r2SCAN meta-GGA gives zinc-site silver (AgZn) in zinc oxide (in the q = -1 charge state) a minimum silver–oxygen separation r_min of 2.28 Å and a distance from Ag to each of its 2nd to 4th closest O neighbours of 2.30 Å.